r2SCAN+rVV10//rev-vdW-DF2 gives the reaction Ru(C6H6)(chd)* → Ru(chd)* + C6H6* on Ru(10-15) precovered with 11.8 H per nm² (1.69 nm² cell, chd: 1,3-cyclohexadiene) (remark: the same calculation in rev-vdW-DF2 missed its lab check on clean surfaces' barriers) an energy of the transition state relative to the gas-phase reactant of -2.76 eV.
RPBE//rev-vdW-DF2 predicts that the reaction Ir(cod)(Cp)* → Ir(cyclo[CCHCHCHCH])(cod)* + H* on Ir(111) precovered with 5.6 CO per nm² (1.61 nm² cell, cod: 1,5-cyclooctadiene) (remark: the barrier may be too low, as DFT didn't follow the whole path; any barrier to entering the layer is left out) has an energy of the transition state relative to the gas-phase reactant of 1.34 eV.